## tetragonal BiCu2Pd9 (No. 123), Ni_Pd center (site 2 of 4), 1 in 18
r²SCAN results
mean density of states in a window of roughly ±0.4 eV centred on EF: 0.710 states/eV per atom
spin polarisation of the electronic states near the Fermi level: -9.74 %
cell spin magnetic moment: 2.543 μ_B
maximum local spin moment: 1.174 μ_B

## tetragonal MoCu2Se4 (No. 121)
rVV10 results
electron band mass: 1.15 m0

## tetragonal GaOs4 (No. 87)
WC results
remark: doubtful: it includes the strain energy of another functional's geometry
E_f: 0.2 eV/atom

## monoclinic Ag5Au7 (No. 12), V_Ag× center (next to 4 Ag and 8 Au), 36-atom cell, Au-rich
HSE results
remark: doubtful: it includes the strain energy of another functional's geometry
formation enthalpy: 0.7 eV

## trigonal Ca2OCl2 (No. 164)
HSE06+D3 results
electron band mass: 0.83 m0

## monoclinic Al8Cd2As7PS2 (No. 6)
PET-OMAD-S (machine-learned potential) results
G_Hill: 32.35 GPa
Hill-averaged Young's modulus: 83.69 GPa
highest Γ-point phonon frequency of the simulation cell: 448.4 cm-1
formation energy referenced to the R3m phases of CdAl4P4S and CdAl4As4S: 0.936 meV/atom
νH: 0.293
longitudinal sound speed in the polycrystalline material: 5.364 km s⁻¹

## tetragonal Ru3Ti2Y (No. 123)
PBEsol+DMFT results
largest persistent d-electron local moment in the paramagnet: 0.034 μ_B
largest unscreened (instantaneous) d-shell local moment: 1.546 μ_B
ratio of the quasiparticle effective mass to the band mass: 1.104

## monoclinic AlGa4Sb5 (No. 8), Ga_Sb× center (site 5 of 5), 30-atom cell, from the pure elements
PET-OMat-S (machine-learned potential) results
formation enthalpy: 1.2 eV

## ScCo4Zn (F-43m), neutral Co-on-Sc antisite, 24-atom cell
r2SCAN+rVV10 results
mean density of states in a window of roughly ±0.4 eV centred on EF: 0.887 states/eV per atom
spin polarisation of the electronic states near the Fermi level: -59.85 %
cell spin magnetic moment: 27.34 μ_B
maximum local spin moment: 2.058 μ_B

## rhombohedral Te2Se (No. 160), atomically thin sheet, 2 layers
HSE06+D3(BJ) results
remark: doubtful
ionization potential: 6.0 eV

## Al2Te5 (I4/m)
HSE results
crystallographic density Dx: 5.024 g/cm3
mean nearest-neighbour distance: 2.695 angstrom
lattice parameter along the a axis: 8.145 angstrom
lattice parameter c: 6.895 angstrom
Al–neighbour distance averaged over the 4 closest atoms: 2.642 angstrom

## orthorhombic Al3RhSc2YSi2 (No. 38)
rSCAN results
mean density of states in a window of roughly ±0.4 eV centred on EF: 0.316 states/eV per atom

## monoclinic AlGa2InO6 (001) (No. 15), 5.2 Å film
r²SCAN results
EA: 4.9 eV

## rhombohedral Ge5Si4C (No. 160)
GGA-PBEsol results
remark: without LO-TO splitting
highest-frequency Γ mode without LO–TO splitting: 619 cm-1

## monoclinic GaFeSc4 (010) (No. 15), 11.5 Å film
GGA-PBEsol results
vacuum work function: 3.4 eV

## CoNi2 (Immm)
HSE results
remark: doubtful: it includes the strain energy of another functional's geometry
E_f: -0.1 eV/atom

## triclinic BiSrNO5 (No. 1), V_O× center (site 5 of 6), 32-atom cell
HSE results
maximum host-atom displacement: 0.233 angstrom

## cubic SnPdAuAg (110) (No. 216), 9.2 Å film
r²SCAN results
remark: doubtful
mean density of states in a window of roughly ±0.2 eV centred on EF: 0.304 states/eV per atom

## monoclinic Sn3Ge2Si (010) (No. 8), 4.3 Å film, hydrogen-capped
HSE results
calculated Eg (direct): 2.663 eV

## tetragonal In3ZnBa (No. 107), Al_Zn center, 1 in 5
WC results
mean density of states in a window of roughly ±0.4 eV centred on EF: 0.346 states/eV per atom

## Mg6ZnO7 (I4/mmm)
MACE-MPA-0 (machine-learned potential) results
B0: 152 GPa

## monoclinic NiPdTi2Si4 (No. 6), W_Ti center (7-fold site), 1 in 8
r²SCAN results
mean density of states in a window of roughly ±0.4 eV centred on EF: 0.414 states/eV per atom

## hexagonal PbAt2 (No. 186)
rVV10 results
electron band mass: 0.19 m0

## L12 Ni3Fe (Pm-3m), Be substituting for Ni, 1 in 24
PBEsol+DMFT results
largest persistent d-electron local moment in the paramagnet: 2.499 μ_B
largest unscreened (instantaneous) d-shell local moment: 2.724 μ_B